## Zr4InBi (Cmmm), +1% biaxial strain in the (100) plane
PBEsol results
mean density of states in a window of roughly ±0.2 eV centred on E<sub>F</sub>: 0.811 states/eV per atom
E(ε) − E(0): 2.432 meV atom⁻¹
average of the two in-plane principal stresses (tension taken as positive): 1.805 GPa

## InAl<sub>3</sub>N<sub>2</sub>P<sub>2</sub> (P3m1)
LDA results
remark: doubtful: it includes the strain energy of another functional's geometry
formation energy per atom: -0.53 eV per atom